First-principles data

formula; symmetry; case; theory; remark; γ_surf [J/m²]
Sn2Zn2Ca(100) surface; I4/mmm; 4.5 Å slab; WC; doubtful: it includes the strain energy of another functional's geometry; 0.72
GaNiV(11-20) surface; P6_3/mmc; 6.2 Å slab; PBEsol; -; 2.03
AlPd2Ti2Sb(110) surface; I-42d; 4.3 Å slab; r²SCAN; -; 1.65
ε-SnCu3(001) surface; Pmmn; 4.8 Å slab; r2SCAN+SOC; -; 0.81
NiAs-type MgTe(11-20) surface; -; 8.4 Å slab; PET-MAD-S 1.6 (machine-learned potential); -; 0.22
Cu2O(100) surface; Cmcm; 3.7 Å slab; HSE06; -; 0.56
NbPd2; I4/mmm; (110) surface, 9.4 Å film; SCAN+rVV10; doubtful: it includes the strain energy of another functional's geometry; 2.12
In3TiZr4(100) surface; I4/mmm; 6.5 Å slab; PET-OMAD-S (machine-learned potential); -; 1.50
Ca3Sr2Ba(110) surface; P4/mmm; 13.0 Å slab; PBEsol; doubtful: the cells may differ in a second way, such as a distortion that only some of them made, so their differences needn't come from the stated change; 0.43
NiIr4(100) surface; I4/m; 14.9 Å slab; r²SCAN; -; 3.37
InGa2BAs4; Cm; (010) surface, 5.9 Å film; HSE06; -; 0.57
AgPtLa2Mg4(110) surface; Amm2; 5.8 Å slab; r2SCAN+D3(BJ); -; 1.27
In3Ga2PSb4; Imm2; (100) surface, 4.4 Å film; PBEsol; -; 0.40
GaCu2Pt5(100) surface; Pbam; 8.1 Å slab; HISS; doubtful: it includes the strain energy of another functional's geometry; 2.05
Ni5Fe2(11-20) surface; R-3m; 6.1 Å slab; EAM (force field); -; 1.96
Zn2AgBO4(100) surface; I-42m; 4.7 Å slab; MACE-MPA-0 (machine-learned potential); -; 1.11